Calculated properties

formula  method  remark  calculated optical band gap Eg from the Tauc plot [eV]  refractive index at 633 nm
81.7TiO2·13.6Al2O3·4.7Ta2O5 glass  r²SCAN with HSE06's shift  a learned potential made the glass  4.14  2.255
59HfO2·23ZrO2·10MgO·8TiO2 glass  r²SCAN with HSE06's shift  a learned potential made the glass  4.69  2.104
La0.56Sr0.44O0.884N0.264 glass  r²SCAN with HSE06's shift  a learned potential made the glass  2.68  2.195
70.5SnO2·13.6In2O3·15.9ZrO2 glass  r²SCAN with HSE06's shift  a learned potential made the glass  2.68  2.084